## monoclinic PbSeO3 (space group P21/m)
HSE results
static εr: 29

## tetragonal cesium lithium chloride CsLiCl2 (space group P4/nmm)
r²SCAN results
static εr: 7

## monoclinic CaSbS2I (space group C2/m)
r2SCAN+rVV10 results
static εr: 28

## rhombohedral BiBa2SbO6
HSE results
static εr: 33

## tetragonal lead lanthanum sulfide PbLa2S4 (space group I-42d)
r²SCAN results
static εr: 54

## monoclinic scandium vanadium oxide ScVO4 (space group P2/c)
r2SCAN+rVV10 results
static εr: 36

## ferroelectric TaLiO3
HSE results
static εr: 38
measured: static permittivity 43 (300 K, at 1 MHz)

## rhombohedral potassium yttrium sulfide KYS2 (space group R-3m)
r²SCAN results
static εr: 11

## orthorhombic Be7SiN6 (space group Pmn21)
GGA-PBEsol results
static εr: 13

## orthorhombic K2SeS2 (space group Cmc21)
r2SCAN+rVV10 results
static εr: 8

## orthorhombic AsF3 (space group Pna21)
r²SCAN results
static εr: 4
measured: static permittivity 5.7 (solid, below -6 C)

## tetragonal radium platinum selenide Ra4PtSe3 (space group P4/mmm)
r2SCAN+rVV10 results
static εr: 14

## rhombohedral mercury tin fluoride HgSnF6 (space group R-3)
r²SCAN results
static εr: 7

## cubic aluminum hydride AlH3 (space group Pm-3m)
r²SCAN results
static εr: 10

## Janus SnSeS (space group P3m1)
r2SCAN+rVV10 results
static εr: 15

## NbMoO5Cl (space group Pm)
r2SCAN+rVV10 results
static εr: 13

## Mg7H12F2 (space group C2/m)
HSE results
static εr: 8

## PON (space group I212121)
HSE results
static εr: 6

## TlC2O2 (space group C2/m)
r2SCAN+rVV10 results
static εr: 14

## UO2(SO4) (space group P31)
r²SCAN results
static εr: 7

## KTa3O5F6 (space group P-62m)
r²SCAN results
static εr: 26

## monoclinic VTi2SrNaSiO10 (space group C2)
r²SCAN results
static εr: 30

## monoclinic Li3ClF6 (space group Cm)
HSE results
static εr: 13

## orthorhombic potassium chromium oxide K2CrO4 (space group Pnma)
r²SCAN results
static εr: 7
measured: static permittivity 7.31 (291 K, at 63 MHz, powder value converted to compact solid, high-frequency powder measurement)